With PET-OMat-S (machine-learned potential), we obtain for Hf2RhCu3 (P4mm) (at 4 GPa) a frequency of the lowest Γ-point optical mode (negative values denote imaginary frequencies) of 76.61 cm^-1.
Calculations on La2ZrScGe2 (Immm) (at 2 GPa) with PET-OMAD-S (machine-learned potential) yield a frequency of the lowest Γ-point optical mode (negative values denote imaginary frequencies) of 74.65 cm^-1.
Calculations on HfAuCd2 (F-43m) with DFT (PBEsol) yield a frequency of the lowest Γ-point optical mode (negative values denote imaginary frequencies) of 93.95 cm^-1.
With DFT (PBEsol), we obtain for Pd2PtAu (P4/mmm) (on the lattice of Pd2CoAu) a frequency of the lowest Γ-point optical mode (negative values denote imaginary frequencies) of 94.02 cm^-1.
Calculations on ZnCd3Te3S (Cm) with PET-MAD-S 1.6 (machine-learned potential) yield a frequency of the lowest Γ-point optical mode (negative values denote imaginary frequencies) of 42.10 cm^-1.
Calculations on In3AlP3As (Amm2) with MACE-MPA-0 (machine-learned potential) yield a frequency of the lowest Γ-point optical mode (negative values denote imaginary frequencies) of 53.16 cm^-1.
Calculations on NaRhS2 (P-3m1) with r2SCAN+D3(BJ)-ATM yield a frequency of the lowest Γ-point optical mode (negative values denote imaginary frequencies) of 137.7 cm^-1, a direction-averaged optical dielectric constant of 9.615 and a n∞ (orientational average) of 3.101.
With DFT (PBEsol), we obtain for AlPt2In (Cmcm) a frequency of the lowest Γ-point optical mode (negative values denote imaginary frequencies) of 52.87 cm^-1, an electron-phonon coupling strength λ of 0.269 and an electron MFP at 300 K of 16.04 nm.
Calculations on Ca2MnO3 (P-3m1) with PET-OMat-S (machine-learned potential) yield a frequency of the lowest Γ-point optical mode (negative values denote imaginary frequencies) of 115.3 cm^-1.
Calculations on Au3Ge (Pm-3m) with hybrid DFT (HSE06) yield a frequency of the lowest Γ-point optical mode (negative values denote imaginary frequencies) of 45.27 cm^-1.
With HSE12s, we obtain for Ni2SnIn (P4/mmm) a frequency of the lowest Γ-point optical mode (negative values denote imaginary frequencies) of 68.73 cm^-1.
Calculations on AgZnScSe3 (Cm) (on the lattice of AgZnGaSe3) with hybrid DFT (HSE06) yield a frequency of the lowest Γ-point optical mode (negative values denote imaginary frequencies) of 15.61 cm^-1.
Calculations on W3MoS8 (P-6m2) with GFN1-xTB (tight binding) (remark: doubtful: it relaxed to a cell whose proportions differ from the given one's by over 8%) yield a frequency of the lowest Γ-point optical mode (negative values denote imaginary frequencies) of 14.68 cm^-1.
With DFT (PBEsol), we obtain for ZnSn2C3N6 (C2/m) (at 16 GPa) a frequency of the lowest Γ-point optical mode (negative values denote imaginary frequencies) of -160.6 cm^-1.
With HSE06+D3, we obtain for GaAsSe4 (P-42c) a frequency of the lowest Γ-point optical mode (negative values denote imaginary frequencies) of 41.11 cm^-1.
With BLYP, we obtain for MgCd2Zn2S5 (Imm2) a frequency of the lowest Γ-point optical mode (negative values denote imaginary frequencies) of 47.56 cm^-1.
With DFT (r2SCAN), we obtain for NbVFe (Imma) (+2.4% biaxial strain in the (010) plane) (remark: doubtful) a frequency of the lowest Γ-point optical mode (negative values denote imaginary frequencies) of 150.5 cm^-1.
Calculations on RuPt2Al4 (R-3m) (+1% uniaxial strain along [0001]) with PET-OMAD-S (machine-learned potential) yield a frequency of the lowest Γ-point optical mode (negative values denote imaginary frequencies) of 96.15 cm^-1.
With DFT (PBEsol), we obtain for ScGaAl2N4 (P3m1) a frequency of the lowest Γ-point optical mode (negative values denote imaginary frequencies) of 112.6 cm^-1, a direction-averaged optical dielectric constant of 5.603, an isotropic average of the lattice thermal conductivity tensor at 300 K of 68.51 W m-1 K-1, a κL perpendicular to c at 300 K of 87.19 W m-1 K-1, a c-axis phonon thermal conductivity κph at T = 300 K of 31.15 W m-1 K-1 and a direction-averaged lattice contribution to the thermal conductivity at 300 K with every element isotopically pure of 70.01 W m-1 K-1.
With r2SCAN+D3(BJ)-ATM, we obtain for Ag2ZnSiS4 (I-4) a frequency of the lowest Γ-point optical mode (negative values denote imaginary frequencies) of 29.76 cm^-1, a direction-averaged optical dielectric constant of 5.911, a n∞ (orientational average) of 2.431 and a birefringence (ne − no) of -0.078.
Calculations on HfV3P2 (I4mm) (-0.75% biaxial strain in the (110) plane) with DFT (r2SCAN) yield a frequency of the lowest Γ-point optical mode (negative values denote imaginary frequencies) of 122.0 cm^-1.
Calculations on ZrZnAl2 (P4/mmm) with DFT (r2SCAN) yield a frequency of the lowest Γ-point optical mode (negative values denote imaginary frequencies) of 136.7 cm^-1.
Calculations on ZrPb2S5Se (P3m1) with rVV10 yield a frequency of the lowest Γ-point optical mode (negative values denote imaginary frequencies) of 16.06 cm^-1.
Calculations on Rb3Ag2AuCl6 (C2/m) (on the lattice of K3Ag2AuCl6) with DFT (r2SCAN) yield a frequency of the lowest Γ-point optical mode (negative values denote imaginary frequencies) of -33.15 cm^-1.
Calculations on Li4CuNCl2 (Immm) with hybrid DFT (HSE06) yield a frequency of the lowest Γ-point optical mode (negative values denote imaginary frequencies) of 97.66 cm^-1.
With r2SCAN+D3(BJ), we obtain for SrBi2O4 (R-3m) (+4.5% uniaxial strain along [11-20], other dimensions held) a frequency of the lowest Γ-point optical mode (negative values denote imaginary frequencies) of 43.96 cm^-1.
Calculations on Rh2ZnIn (P4/mmm) (on the lattice of Rh2ZnAl) with hybrid DFT (HSE06) yield a frequency of the lowest Γ-point optical mode (negative values denote imaginary frequencies) of 171.8 cm^-1.
With DFT (r2SCAN), we obtain for Rb4IrO4 (C2/m) a frequency of the lowest Γ-point optical mode (negative values denote imaginary frequencies) of 74.34 cm^-1.
Calculations on LiAgPb2I6 (R3) (at 4 GPa) with DFT (r2SCAN) yield a frequency of the lowest Γ-point optical mode (negative values denote imaginary frequencies) of 35.15 cm^-1, a direction-averaged optical dielectric constant of 6.180 and a n∞ (orientational average) of 2.486.
Calculations on NaLi5H4At2 (C222) with DFT (PBEsol) yield a frequency of the lowest Γ-point optical mode (negative values denote imaginary frequencies) of 47.98 cm^-1, a direction-averaged optical dielectric constant of 4.969 and a n∞ (orientational average) of 2.229.
With PET-OMat-S (machine-learned potential), we obtain for Mg2YCo2 (I4/mmm) a frequency of the lowest Γ-point optical mode (negative values denote imaginary frequencies) of 113.5 cm^-1.
Calculations on Ge2ZrTiO8 (Imm2) with DFT (PBEsol) yield a frequency of the lowest Γ-point optical mode (negative values denote imaginary frequencies) of -55.79 cm^-1.